Simulation summary

[r2SCAN meta-GGA] Ba4CaS5 (space group I4/mmm): mh* (harmonic average over directions) = 0.677 m₀
[r2SCAN meta-GGA] MnPd₂Pb (space group Fm3̄m), -1.2% biaxial strain in the (001) plane: density of states within about 0.2 eV of the Fermi energy = 0.439 states/eV per atom, avg. Fermi velocity vF = 7.260 10⁵ m/s, spin polarisation near the Fermi level = 0.98 %, maximum local spin moment = 4.375 μ_B, strain-induced change in total energy = 0.059 meV per atom, average of the two in-plane principal stresses (tension taken as positive) = -0.206 GPa
[optB86b-vdW] InGa₂AlP₄ (space group P4̄m2): V/N = 21.8 Å³ per atom
[DFT (PBEsol)] WVN (space group P3m1): intrinsic resistivity at 300 K = 21.5 micro-ohm cm
[SevenNet-0 (machine-learned potential)] ZnIn2O2Se2 (space group C2): formation enthalpy = -0.92 eV atom⁻¹
[PET-OMat-S (machine-learned potential)] PrAgGa₂Al (space group I4̄m2): formation enthalpy = -0.49 eV atom⁻¹
[GAM] CdZrNi2 (space group P4/mmm): elastic constant C13 = 72.16 GPa, elastic constant C33 = 152.7 GPa, elastic constant C44 = 61.61 GPa, intraband plasma frequency ωp (isotropic average) = 4.716 eV, unscreened plasma energy in the basal plane = 4.682 eV, c-axis Drude plasma frequency = 4.784 eV
[N12] BeCd₃S₄ (space group I4̄2m): V/N = 21.4 Å³ per atom
[WC] BaV₂F₆ (space group P3̄1m) (remark: not the ground state): formation enthalpy = -2.86 eV atom⁻¹
[DFT-LDA] V (space group Pm3̄n): density of states within about 0.2 eV of the Fermi energy = 1.362 states/eV per atom, energy relative to bcc = 63.06 meV per atom
[DFT (PBEsol)] Sc₆Sn₂SiTe₃ (space group C2/m), at 1.5 GPa: lowest optical-branch frequency at the BZ center (negative for an imaginary mode) = 64.68 cm^-1
[PET-OMat-S+D3(BJ) (machine-learned potential)] MgAg₂SiS₄ (space group I4̄2m), at 1 GPa: V/N = 20.9 Å³ per atom
[r2SCAN meta-GGA] ordered CsCl₀.₂₅Br₀.₇₅ (space group Pm3̄m), on the lattice of Fr4ClBr3: lowest optical-branch frequency at the BZ center (negative for an imaginary mode) = 26.69 cm^-1, ⟨ε∞⟩ = 2.328, mean long-wavelength refractive index = 1.526, optical anisotropy Δn (ne − no) = 0.000
[SevenNet-l3i5 (machine-learned potential)] Ta₇Cr (space group Cmmm): GH = 22.70 GPa, Hill Young's modulus EH = 65.55 GPa, Poisson's ratio (Hill) = 0.444, longitudinal sound speed in the polycrystalline material = 3.815 km/s, S-wave velocity of the polycrystalline material = 1.211 km/s, elastic Debye temperature θD = 157.6 K
[r2SCAN meta-GGA] Zn4S2SeTe (space group I-42m): mh* (harmonic average over directions) = 0.320 m₀
[DFT (PBEsol)] BaSr₂ZrAl₂O₉ (space group P3̄m1), -0.5% biaxial strain in the (0001) plane: density of states within about 0.4 eV of the Fermi energy = 0.630 states/eV per atom, strain-induced change in total energy = 0.557 meV per atom, average of the two in-plane principal stresses (tension taken as positive) = -1.461 GPa